DFT results

[rev-vdW-DF2] ZnF2 adsorbed on the Rh (111) facet (remark: this method missed its lab check; some starts fell apart, so it may be short-lived): energy of adsorption (negative = exothermic) = -1.30 eV, E_form (ref. Zn(s), HF(g), H2(g)) = -0.88 eV
[optB88-vdW//rev-vdW-DF2] reaction 2 Ru(Me-amd)2(CO)2(g) + 3 SiH2I2(g) → Ru2Si3(s) + 4 CH3NCCH2(g) + 4 HCN(g) + 4 CO(g) + 9 H2(g) + 3 I2(g), Me-amd: N,N'-dimethylacetamidinate (remark: this method missed its lab check, putting depositions too far uphill): reaction energy without zero-point or thermal corrections = 18.51 eV, ΔG_rxn (200 °C, each gas at 1 bar) = 3.77 eV, ΔG_rxn (300 °C, each gas at 1 bar) = 1.18 eV, ΔG_rxn (400 °C, each gas at 1 bar) = -1.41 eV
[r2SCAN+rVV10] ZrO2 (Pca2₁) doped with Ce at 6.25% of the cation sublattice, Zr30Ce2O64 SQS supercell, one configuration, matched to the polar phase's (111) plane at -1% biaxial strain, own lowest-energy orientation: cell volume normalized per cation site = 34.02 Å³, mean in-plane stress (tensile positive) = -3.6 GPa
[r2SCAN] non-crystalline Ga-Zn oxide of metal composition Ga:Zn = 1:2, O atom (bonded to 2 Ga and 2 Zn; 3.09 Å from the defect) at an O vacancy holding one H (charge +1; as H on metal; the missing O was bonded to 2 Ga and 1 Zn; nearest metals Ga at 1.8 Å, Zn at 1.9 Å, Zn at 2.5 Å, Ga at 3.2 Å and Zn at 3.6 Å) (remark: not checked against measurements; a learned potential made the glass; includes a lasting rearrangement of the glass; without the cell's charged background, about 0.2 eV higher per unit of positive charge; with the core hole its sign may differ): O 1s XPS binding energy shift (initial-state approximation) referenced to the mean of all O sites in the defect-free film = 0.16 eV, initial-state O 1s core-level binding energy shift relative to the same atom in the defect-free structure = -0.10 eV
[PBEsol on r2SCAN geometries] Mo in Im-3m, Ru migration by the vacancy mechanism, on Mo's site, paired with a vacancy of Mo (remark: not checked against measurements): 3D migration barrier = 1.14 eV, E_saddle,max (solute hops) − E_min (solute–vacancy pair) = 1.00 eV, solute–vacancy binding energy (positive = attractive) = 0.39 eV
[r2SCAN] amorphous In-Ga-Zn-O (In:Ga:Zn = 5:1:3), O atom (bonded to 2 In, 1 Ga and 1 Zn; 3.90 Å from the defect) at an O vacancy holding one H (charge -1; as H on metal; the missing O was bonded to 3 In and 1 Zn; nearest metals In at 1.7 Å, Zn at 2.1 Å, In at 2.5 Å, In at 2.6 Å and In at 3.4 Å) (remark: not checked against measurements; a learned potential made the glass; it may ionize in a larger cell; metals trap two of the electrons, and in HSE06 such forms are almost never as stable as charge +1; without the cell's charged background, about 0.2 eV higher per unit of positive charge; with the core hole its sign may differ): O 1s XPS binding energy shift (initial-state approximation) referenced to the mean of all O sites in the defect-free film = 0.21 eV, initial-state O 1s core-level binding energy shift relative to the same atom in the defect-free structure = 0.25 eV
[LC-ωPBE-D3(BJ)/SMD//B3LYP-D4] the aqueous cleavage of the Si-N bond of Si(NH2)3-NHSi(OH)3 (a cluster model of silicon nitride) by HF with H3O⁺, 3 further explicit waters, etchant at 1 mol/L, its parts already together, associative path (remark: this method missed its lab check): Gibbs free energy of the fourth intermediate (adduct) relative to the separated reactants at 25 °C = -160.3 kJ/mol, ΔG‡ of TS5 measured from the separated reactants (2 H transfers, 25 °C) = -93.2 kJ/mol, free energy of intermediate 5 (adduct) at 25 °C with respect to the separated reactants = -127.4 kJ/mol, Gibbs energy of the sixth transition state relative to the separated reactants (2 H transfers, 25 °C) = -119.8 kJ/mol, G(Int6, adduct) − G(separated reactants) at 25 °C = -151.4 kJ/mol, ΔG(INT7) vs. separated reactants (adduct, 25 °C) = -139.1 kJ/mol
[RPBE on rescaled r2SCAN geometries] WSi2 in I4/mmm, freestanding 1.17 nm (001) film, 9 atomic layers thick, Si surface and W subsurface layers on each side, 1.29 Å apart before relaxation (remark: not checked against measurements): excess energy with respect to bulk at 0 K = 0.344 eV per atom, excess energy normalized by the nominal surface area at 0 K = 2.36 J/m2
[HSE06 on r2SCAN geometries] amorphous In-Ga oxide (In:Ga = 3:1), O atom (neighbours In at 2.12 Å (which has 5 O), In at 2.21 Å (5 O), In at 2.34 Å (5 O), In at 2.36 Å (6 O); 3.26 Å from the defect) at an O vacancy (charge +1; the missing O was bonded to 1 In and 2 Ga; nearest metals Ga at 1.7 Å, In at 2.1 Å, Ga at 2.4 Å, Ga at 2.7 Å and Ga at 3.5 Å) (remark: a learned potential made the glass; this form is never the stable one in HSE06): spin-up minus spin-down s-electron count in the atomic PAW sphere = 0.005 electrons, p-projected spin density integrated over the atomic PAW sphere = 0.048 electrons
[r2SCAN+rVV10] cristobalite-like GeSe2 in I-42d, P-for-Ge substitution: Bader charge of the P atom in charge state +1 = 0.51 e, Bader charge of the P atom in charge state -1 = 0.41 e
[ωB97M-V//ωB97X-D3(BJ)] gaseous SnF2Br2, name: dibromodifluorotin: energy change of the cation on relaxation from the neutral geometry = -0.64 eV, change in anion energy upon geometry optimization from the neutral structure = -1.18 eV
[harmonic transition-state theory on RPBE//rev-vdW-DF2] the reaction Ir(acac)(CO)2* + O* → Ir(acac)(CO)* + CO2* on Ir(211), acac: acetylacetonate (remark: only an estimate, as no saddle converged): log10 of the forward reaction rate per site in s⁻¹ at unit coverages and 200 °C = -8.4, log10 of the forward reaction rate per site in s⁻¹ at unit coverages and 300 °C = -4.8, log10 of the forward reaction rate per site in s⁻¹ at unit coverages and 400 °C = -2.2, log10 of the site-normalized backward rate constant in s⁻¹ at unit coverages, 300 °C = 0.6
[r2SCAN with half a core hole] amorphous In-Ga-Zn-O (In:Ga:Zn = 2:1:2), O atom (neighbours Ga at 1.90 Å (which has 4 O), Zn at 1.97 Å (4 O), Zn at 2.00 Å (4 O), Zn at 2.13 Å (5 O)), non-defective cell, melt-quench realization 3, spectrum broadened by 1 eV, photon energies calibrated using the experimental ZnO peak (remark: such values missed their lab check; a learned potential made the glass): O K-edge onset energy (σ = 0.25 Mb) = 532.52 eV, E_centroid (O K-edge XAS, 528–548 eV) = 538.87 eV, energy of the 1st of 2 peaks in the oxygen K-edge X-ray absorption spectrum = 535.4 eV, energy of the 2nd of 2 peaks in the O K-edge XANES = 537.9 eV
[r2SCAN with semicore states] amorphous In-Ga-Zn-O (In:Ga:Zn = 4:2:3), O atom (bonded to 1 In and 2 Ga at 1.82 to 2.09 Å), no defects, quench #5 (remark: such values missed their lab check; a learned potential made the glass): ¹⁷O quadrupolar coupling constant C_Q = 5.74 MHz
[r2SCAN with a full core hole] amorphous InGaZnO4, O atom (neighbours Ga at 1.95 Å (which has 4 O), In at 2.15 Å (5 O), In at 2.20 Å (5 O), In at 2.31 Å (5 O)), defect-free, quenched sample 1, 1 eV broadening, energy scale calibrated to ZnO's measured peak (remark: such values missed their lab check; a learned potential made the glass): O K-edge onset energy (σ = 0.25 Mb) = 532.15 eV, E_centroid (O K-edge XAS, 528–548 eV) = 538.49 eV, energy of the 1st of 3 peaks in the oxygen K-edge X-ray absorption spectrum = 533.6 eV, energy of the 2nd of 3 peaks in the O K-edge XANES = 541.7 eV, O K-edge photoabsorption peak location (no. 3 of 3) = 545.6 eV
[r2SCAN+rVV10] CF3COOH adsorbed on the α-quartz SiO2 (0001) surface (9.7 geminal silanols nm⁻²), non-dissociative adsorption, θ = 0.70 nm⁻²: closest H···O hydrogen-bonding contact from adsorbate O-H to the acceptor O = 1.73 Å, largest Δd(C-O) on adsorption = -0.027 Å, largest Δd(O-H) on adsorption = 0.025 Å, largest Δd(C-F) on adsorption = 0.014 Å
[LAK on r2SCAN geometries] amorphous Ga2O3, Ga atom (neighbours O at 1.89, 1.91, 2.05 and 2.13 Å; nearest metal Ga at 3.10 Å; 1.77 Å from the defect) with the most spin in its sphere at an O vacancy (charge +1; the missing O was bonded to 3 Ga; nearest metals Ga at 1.8 Å, Ga at 1.9 Å, Ga at 2.6 Å, Ga at 3.1 Å and Ga at 3.5 Å) (remark: not checked against measurements; a learned potential made the glass; the isotropic part lacks core polarization; this form is never the stable one in HSE06): A_iso(⁶⁹Ga) = 2650 MHz, ⁶⁹Ga hyperfine tensor eigenvalue closest to zero = 2588 MHz, ⁶⁹Ga hyperfine principal value (intermediate in magnitude) = 2593 MHz, largest-magnitude principal value of the ⁶⁹Ga hyperfine tensor = 2770 MHz
[r2SCAN ΔSCF on r2SCAN+rVV10 geometries] hydroxylated α-Al2O3(0001), with 15.3 bridging OH per nm², surface Al atom (bonded to 5 O; 1.4 Å below the adsorbate-free surface's top heavy atom) beside intact adsorbed BCl3, coverage 0.73 per nm² (remark: its lab check passed, but had no case like this; a bond of the surface opens): binding energy offset of the aluminum 2p3/2 photoemission peak from the substrate's own peak = 0.48 eV, ΔBE_initial(Al 2p3/2) vs. substrate peak = 0.30 eV, core-hole screening contribution to the Al 2p3/2 BE shift relative to the substrate signal = 0.18 eV
[r2SCAN ΔSCF on HSE06 geometries] orthorhombic Hf0.5Zr0.5O2(100) on amorphous Al2O3, O atom (bonded to 2 Al at 1.75 to 1.84 Å and 1 Hf at 2.28 Å; 0.8 Å into the amorphous Al2O3 from the interface) in a stack (remark: atoms' shifts narrowly missed their lab check; one small model of the interface; the alloy is an ordered stand-in; includes this model's interface dipole): O 1s BE shift (vs. mean line inside orthorhombic Hf0.5Zr0.5O2) = 0.53 eV
[ωB97M-V/SMD//B3LYP-D4] second intermediate in the aqueous cleavage of the Si-N bond of Si(NH2)3-NH2 (a cluster model of silicon nitride) by H3PO4 with H3O⁺, 3 further explicit waters, etchant at 1 mol/L, its parts already together, associative path; at this point: adduct: Wiberg bond index of the Si–N bond to the leaving group = 0.77, IAO partial charge of the central Si = 1.74 e, IAO partial charge of the leaving nitrogen atom = -0.99 e, Wiberg bond order of the new Si–O bond = 0.43
[PBEsol on HSE06 geometries] beta-Si3N4, Sb-for-N substitution, charge -3, spin 1/2, on the N site with 3 Si at a mean 1.74 Å, about C1 symmetry, nucleus: Si with 2 N at 1.78 to 1.79 Å, 1 Sb at 2.39 Å and 1 Si at 2.40 Å, 2.39 Å from the atom with the most spin (remark: this charge is never the stable one; the isotropic part lacks core polarization): isotropic HFCC of ²⁹Si = -114 MHz, silicon-29 dipolar hyperfine coupling constant (A∥ − A_iso)/2 = -6.39 MHz
[r2SCAN] TiN in Fm-3m, biaxial tension, εxx = εyy, σzz = 0, z ⊥ (110) (remark: run without spin, though a magnetic state lies lower at the highest stress; past the first instability in r2SCAN): separation of the titanium–nitrogen neighbours most extended by the load when biaxially strained by 22% = 2.581 Å, separation of the titanium–nitrogen neighbours most extended by the load when biaxially strained by 24% = 2.623 Å, separation of the titanium–nitrogen neighbours most extended by the load when biaxially strained by 26% = 2.666 Å, separation of the titanium–nitrogen neighbours most extended by the load when biaxially strained by 28% = 2.708 Å
[r2SCAN with semicore states] amorphous In-Ga-Zn oxide (In:Ga:Zn = 2:3:1), Ga atom (bonded to 4 O at 1.84 to 1.85 Å), defect-free, quenched sample 2 (remark: such values missed their lab check; a learned potential made the glass): NQCC C_Q for Ga-71 = 12.2 MHz
[ωB97X-D3(BJ)] gaseous Al(vinyl)3, name: trivinylaluminium: zero-point energy correction = 3.455 eV